When MoAl2SbO8 (Cmmm) is calculated with PET-OMat-S (machine-learned potential) (remark: not the ground state), the lowest optical phonon frequency at Γ (imaginary shown as negative) is 149.1 cm-1. When Ti3Cu5Al2 (P4/mmm) is calculated with SevenNet-0 (machine-learned potential), the lowest optical phonon frequency at Γ (imaginary shown as negative) is 49.15 cm-1.